First-principles data

Calculations on IrB$_{2}$ (iridium diboride) (space group Pmmn) with vdW-DF3-opt1 yield a DOS within ~0.4 eV of E$_{F}$ of 0.281 states/eV per atom.
With r2SCAN, we obtain for NbMnRuAl (space group F$\bar{4}$3m) a DOS within ~0.4 eV of E$_{F}$ of 0.696 states/eV per atom, a spin polarization near the Fermi level of -90.47 % and a maximum atom-resolved spin moment of 1.218 μ_B.
Calculations on a neutral missing carbon atom (v$_{\mathrm{C}}$) in Si$_{5}$C (space group P2/m) (24-atom supercell) with PBEsol yield a DOS within ~0.4 eV of E$_{F}$ of 0.236 states/eV per atom.
With r2SCAN, we obtain for neutral interstitial nitrogen (N$_{\mathrm{i}}$) in ordered Hf$_{0.5}$Ti$_{2.5}$VN$_{2}$ (space group Pm) (36-atom supercell) a DOS within ~0.4 eV of E$_{F}$ of 0.519 states/eV per atom.
Calculations on bismuth at the tin position (Bi$_{\mathrm{Sn}}$) in Mg$_{3}$RuPd$_{2}$Sn$_{3}$ (space group P$\bar{6}$2m) (1 out of 9) with r²SCAN+rVV10 yield a DOS within ~0.4 eV of E$_{F}$ of 0.382 states/eV per atom.
Calculations on lanthanum at the scandium position (La$_{\mathrm{Sc}}$) in Mg$_{2}$ScZn (space group I4/mmm) (1 out of 10) with HSE06 yield a DOS within ~0.4 eV of E$_{F}$ of 0.416 states/eV per atom.
Calculations on a neutral Hf vacancy in Mg2Sc3Hf (space group P4/mmm) (24-atom cell) with PBEsol yield a DOS within ~0.4 eV of E$_{F}$ of 1.156 states/eV per atom.
Calculations on ordered RuPdSb$_{0.25}$As$_{0.75}$ (space group P$\bar{4}$3m) with MS-B86bl yield a DOS within ~0.4 eV of E$_{F}$ of 0.541 states/eV per atom and an enthalpy of mixing ΔH$_{mix}$ from the F$\bar{4}$3m end members RuPdSb and RuPdAs of 11.93 meV/atom.
With PBEsol, we obtain for ZrRh$_{2}$ (space group Pnma) a DOS within ~0.4 eV of E$_{F}$ of 0.703 states/eV per atom, a modulus of rigidity (Hill average) of 59.68 GPa, a Young's modulus (Voigt–Reuss–Hill average) of 163.4 GPa, a Poisson's ratio (Hill) of 0.369, a longitudinal sound speed in the polycrystalline material of 5.244 km/s and a transverse elastic wave velocity in the polycrystal of 2.387 km/s.
With WC, we obtain for a neutral missing carbon atom (Va$_{\mathrm{C}}$) (site 2 of 2) in V$_{4}$C$_{3}$ (space group Cmmm) (28-atom supercell) a DOS within ~0.4 eV of E$_{F}$ of 0.641 states/eV per atom.
Calculations on a neutral missing indium atom (v$_{\mathrm{In}}$) (13-fold site) in In$_{2}$Al (space group Fddd) (36-atom supercell) with LDA yield a DOS within ~0.4 eV of E$_{F}$ of 0.453 states/eV per atom.
Calculations on manganese at the iron position (Mn$_{\mathrm{Fe}}$) in Sc$_{2}$FeC$_{2}$ (space group C2/m) (1 out of 6) with PBEsol yield a DOS within ~0.4 eV of E$_{F}$ of 0.599 states/eV per atom, a spin polarization near the Fermi level of 7.56 %, a M$_{tot}$ per cell of 2.493 μ_B and a maximum atom-resolved spin moment of 0.578 μ_B.
Calculations on Mg$_{4}$IrPdGe$_{2}$ (space group P$\bar{6}$m2) with HSE03 yield a DOS within ~0.4 eV of E$_{F}$ of 0.160 states/eV per atom, a modulus of rigidity (Hill average) of 58.42 GPa, a Young's modulus (Voigt–Reuss–Hill average) of 145.9 GPa, a C11 of 214.4 GPa, a C12 of 107.3 GPa and a C13 of 30.38 GPa.
With PBEsol, we obtain for a neutral interstitial boron atom (B$_{\mathrm{i}}$) in CrPd$_{14}$Ag (space group P4/mmm) (32-atom supercell) a DOS within ~0.4 eV of E$_{F}$ of 1.212 states/eV per atom, a spin polarization near the Fermi level of 19.52 %, a M$_{tot}$ per cell of 4.82 μ_B and a maximum atom-resolved spin moment of 2.733 μ_B.
Calculations on a neutral missing tantalum atom (v$_{\mathrm{Ta}}$) in TaTi$_{3}$C$_{4}$ (space group Cmmm) (48-atom supercell) with HSE06 yield a DOS within ~0.4 eV of E$_{F}$ of 0.164 states/eV per atom.
Calculations on hafnium at the zirconium position (Hf$_{\mathrm{Zr}}$) (site 1 of 2) in ZrNiSi (space group Imm2) (1 out of 8) with r²SCAN+rVV10 yield a DOS within ~0.4 eV of E$_{F}$ of 0.538 states/eV per atom.
Calculations on a neutral missing copper atom (v$_{\mathrm{Cu}}$) (site 1 of 2) in YCuAl$_{2}$ (space group C2/m) (36-atom supercell) with r2SCAN yield a DOS within ~0.4 eV of E$_{F}$ of 0.496 states/eV per atom.
With r²SCAN+D3(BJ), we obtain for Pt$_{5}$Cu (space group P4/mmm) a DOS within ~0.4 eV of E$_{F}$ of 1.262 states/eV per atom.
Calculations on neutral interstitial molybdenum (Mo$_{\mathrm{i}}$) in Hf$_{5}$MoSi$_{4}$ (space group P4/m) (30-atom supercell) with r²SCAN+SOC yield a DOS within ~0.4 eV of E$_{F}$ of 0.426 states/eV per atom.
With r²SCAN+D3(BJ)-ATM, we obtain for arsenic at the cadmium position (As$_{\mathrm{Cd}}$) in rock-salt cadmium monoxide (1 out of 16) a DOS within ~0.4 eV of E$_{F}$ of 0.047 states/eV per atom.
With HSE06, we obtain for Ni substituting for Pd (4-fold site) in Sr2Pd3ZnSi4 (space group C222) (1 in 9) a DOS within ~0.4 eV of E$_{F}$ of 0.329 states/eV per atom.
With vdW-DF-cx, we obtain for a neutral Pt vacancy in ScRhPt2 (space group P4/mmm) (32-atom cell) a DOS within ~0.4 eV of E$_{F}$ of 0.835 states/eV per atom.
With optB88-vdW, we obtain for vanadium at the molybdenum position in NbMo$_{2}$Si$_{6}$ (space group C222) (1 out of 8) (remark: doubtful: the average over energy may be far from the value at the Fermi level itself, and can even change the other way) a DOS within ~0.4 eV of E$_{F}$ of 0.293 states/eV per atom.
With v2-sregTM, we obtain for a neutral missing boron atom (v$_{\mathrm{B}}$) (site 4 of 6) in Na$_{3}$B$_{20}$ (space group Cmmm) (46-atom supercell) a DOS within ~0.4 eV of E$_{F}$ of 0.070 states/eV per atom.
Calculations on selenium at the sulfur position (Se$_{\mathrm{S}}$) (site 2 of 4) in TaMoS$_{2}$Te$_{2}$ (space group P3m1) (1 out of 12) with PBEsol yield a DOS within ~0.4 eV of E$_{F}$ of 0.548 states/eV per atom, a M$_{tot}$ per cell of 0.000 μ_B and a maximum atom-resolved spin moment of 0.000 μ_B.
Calculations on a neutral Si-on-Ge antisite in Ti3TaGe2Si6 (space group C222) (24-atom cell) with HSE06 yield a DOS within ~0.4 eV of E$_{F}$ of 0.212 states/eV per atom.
Calculations on Ti substituting for Ca in Ca2PdIn8 (space group P4/mmm) (25% Ti) with AM05 yield a DOS within ~0.4 eV of E$_{F}$ of 0.430 states/eV per atom.
Calculations on Pt substituting for Rh in V7Rh (space group Im-3m) (1 in 4) with WC yield a DOS within ~0.4 eV of E$_{F}$ of 1.233 states/eV per atom.
With r²SCAN+SOC, we obtain for La$_{4}$PtSeS$_{2}$ (space group P2/m) a DOS within ~0.4 eV of E$_{F}$ of 0.641 states/eV per atom.
With HSE06, we obtain for Ce$_{4}$B$_{3}$C$_{5}$ (space group Pmm2) a DOS within ~0.4 eV of E$_{F}$ of 0.330 states/eV per atom.
With HSE06+D3(BJ), we obtain for a neutral missing selenium atom (Va$_{\mathrm{Se}}$) (next to 3 V) in PtV$_{2}$Se$_{6}$ (space group C2/m) (27-atom supercell) a DOS within ~0.4 eV of E$_{F}$ of 0.079 states/eV per atom, a spin polarization near the Fermi level of 68.92 %, a M$_{tot}$ per cell of 8 μ_B and a maximum atom-resolved spin moment of 1.731 μ_B.
With r2SCAN, we obtain for PdW$_{15}$ (space group R$\bar{3}$m) (two widely spaced dopants) a DOS within ~0.4 eV of E$_{F}$ of 0.541 states/eV per atom.